VNbO5 [No. 8] by GGA-PBEsol → unit-cell edge length a 12.28 Å, b-axis lattice constant 3.699 Å, length of lattice vector c 3.999 Å, crystal density 4.093 g/cm3, average nearest-neighbor distance 1.765 Å, conventional-cell β 90.80 degrees
PbO, atomically thin sheet by GGA-PBE (remark: doubtful) → unit-cell edge length a 4.063 Å
NbSi4C5 [No. 8] by GGA-PBEsol → unit-cell edge length a 5.415 Å, b-axis lattice constant 15.99 Å, length of lattice vector c 3.103 Å
SnSiO4 [No. 20], niobium substituting for silicon (Nb_{Si}), 1 in 4 by GGA-PBE → unit-cell edge length a 7.621 Å, b-axis lattice constant 7.618 Å, length of lattice vector c 7.727 Å, mean dopant-site bond length (CN = 4) 1.853 Å, volumetric strain based on volume per atom 7.070 %
In4TeSeS2 [No. 156], bismuth substituting for tellurium (Bi_{Te}), 1 in 4 by PBE+D3(BJ) → unit-cell edge length a 4.000 Å, length of lattice vector c 16.77 Å, mean dopant-site bond length (CN = 3) 2.924 Å, volumetric strain based on volume per atom -0.341 %
YRbOS [No. 25], selenium substituting for sulfur (Se_{S}), 1 in 8 by GGA-PBEsol → unit-cell edge length a 3.730 Å, b-axis lattice constant 4.363 Å, length of lattice vector c 6.849 Å, mean dopant-site bond length (CN = 2) 2.713 Å, volumetric strain based on volume per atom 0.819 %
CuAl4 [I4/mmm], Ni substituting for Cu, 1 in 5 by GGA-PBE → unit-cell edge length a 2.835 Å, length of lattice vector c 18.92 Å, mean dopant-site bond length (CN = 12) 2.661 Å, volumetric strain based on volume per atom -0.849 %
GdRu2Si2 [I4/mmm], Au substituting for Ru, 25% Au by GGA-PBE → unit-cell edge length a 4.145 Å, length of lattice vector c 10.01 Å, mean dopant-site bond length (CN = 4) 2.524 Å, volumetric strain based on volume per atom 1.486 %
MnCoB [Fmmm] by GGA-PBEsol → unit-cell edge length a 4.123 Å, b-axis lattice constant 6.956 Å, length of lattice vector c 7.144 Å, crystal density 8.085 g/cm3, average nearest-neighbor distance 2.108 Å, mean interatomic distance between manganese and its 15 nearest neighbouring atoms 2.448 Å
Zn4MgO5 [No. 8] by r²SCAN → unit-cell edge length a 10.69 Å, b-axis lattice constant 3.231 Å, length of lattice vector c 7.893 Å
Hf3SSe2Te3 [No. 8] by PBE+D3(BJ) → unit-cell edge length a 14.26 Å, b-axis lattice constant 3.772 Å, length of lattice vector c 9.105 Å, crystal density 7.857 g/cm3, average nearest-neighbor distance 2.689 Å, conventional-cell β 106.9 degrees
CuO, film with its surfaces parallel to the (101) planes, about 10 Å thick by GGA-PBE → unit-cell edge length a 2.946 Å, b-axis lattice constant 5.941 Å, average nearest-neighbor distance 1.900 Å, thickness d from the bottommost to the topmost atom 8.762 Å
Ge5Si [No. 8], under +1% of biaxial strain in the (001) plane by GGA-PBEsol → unit-cell edge length a 6.894 Å, b-axis lattice constant 12.09 Å, length of lattice vector c 4.036 Å
NbTaP2 [No. 44], hafnium substituting for tantalum (Hf_{Ta}), 11.1% Hf by r²SCAN → unit-cell edge length a 3.327 Å, b-axis lattice constant 3.344 Å, length of lattice vector c 11.47 Å, mean dopant-site bond length (CN = 6) 2.577 Å, volumetric strain based on volume per atom 0.739 %
Ga4Se3S [No. 156], germanium substituting for gallium (Ge_{Ga}) (site 1 of 4), 1 in 16 by PBE+D3(BJ) → unit-cell edge length a 3.754 Å, length of lattice vector c 15.88 Å, mean dopant-site bond length (CN = 4) 2.478 Å, volumetric strain based on volume per atom 0.580 %
Al2GaN3 [No. 156], tin substituting for gallium (Sn_{Ga}), 1 in 4 by GGA-PBEsol → unit-cell edge length a 3.155 Å, length of lattice vector c 7.756 Å, mean dopant-site bond length (CN = 4) 2.081 Å, volumetric strain based on volume per atom 3.424 %
NiRuGe2 [No. 123] by GGA-PBE → unit-cell edge length a 3.050 Å, length of lattice vector c 5.811 Å, crystal density 9.367 g/cm3, average nearest-neighbor distance 2.585 Å, closest atom–atom distance 2.568 Å
AuBiO3 [No. 40] by GGA-PBEsol → unit-cell edge length a 5.652 Å, b-axis lattice constant 13.28 Å, length of lattice vector c 3.956 Å
InBi2Sb3Te9 [No. 8] by PBE+D3(BJ) → unit-cell edge length a 20.08 Å, b-axis lattice constant 4.308 Å, length of lattice vector c 14.01 Å, crystal density 7.096 g/cm3, average nearest-neighbor distance 3.022 Å, conventional-cell β 127.8 degrees
W2SSe3 [No. 31] by PBE+D3(BJ) → unit-cell edge length a 3.248 Å, b-axis lattice constant 12.68 Å, length of lattice vector c 5.620 Å
InAl3As4 [Amm2] by GGA-PBE → unit-cell edge length a 4.132 Å, b-axis lattice constant 8.263 Å, length of lattice vector c 11.68 Å
HfSi5C6 [No. 6], nitrogen substituting for carbon (N_{C}) (site 2 of 6), 1 in 12 by GGA-PBE → unit-cell edge length a 5.470 Å, b-axis lattice constant 3.158 Å, length of lattice vector c 7.846 Å, mean dopant-site bond length (CN = 4) 1.963 Å, volumetric strain based on volume per atom -0.811 %
TiV2MoO10 [P4], N substituting for O (next to 1 Ti), 1 in 20 by GGA-PBE → unit-cell edge length a 6.726 Å, length of lattice vector c 4.255 Å, avg. dopant–NN distance 1.811 Å, volumetric strain based on volume per atom -1.287 %
GaInN2 [No. 156], zinc substituting for gallium (Zn_{Ga}) (site 3 of 3), 1 in 9 by GGA-PBE → unit-cell edge length a 3.399 Å, length of lattice vector c 16.72 Å, mean dopant-site bond length (CN = 4) 2.101 Å, volumetric strain based on volume per atom 0.324 %